compound	space group	case	method	result
hexagonal Ta2CAs	P6_3/mmc, No. 194	-	r²SCAN	shear modulus 137 GPa; Young's modulus 343 GPa
monoclinic ZnGd2GeO6	P2_1/c, No. 14	-	r²SCAN	bulk modulus 184 GPa
monoclinic Na2P3	C2/m, No. 12	-	r2SCAN+rVV10	density 2.13 g/cm³; cohesive energy 3.00 eV/atom
CsNa2MnS4	I-42m	-	PBE	calculated band gap 0.83 eV
perovskite NiNaF3	-	element: Na	r²SCAN	mean binding energy of the Na 5.15 eV per atom; mean voltage for removing all the Na 5.15 V; swelling with the Na, against the emptied crystal 28.2 %; energy above rivals with all the Na removed 17 meV per atom; specific energy as a cathode for Na 995 Wh/kg
triclinic MgHF3·H2O	P1, No. 1	-	r²SCAN	net magnetic moment 0.00 μB per atom
triclinic NiCuF5	P-1, No. 2	-	r2SCAN+U	largest atomic moment 1.67 μB; magnetisation 0.00 T; size of the spin polarisation at Fermi level 100 %
orthorhombic FeCs3Cl5	Cmcm, No. 63	-	r2SCAN+U+rVV10	density 3.80 g/cm³; energy above competing phases 50 meV/atom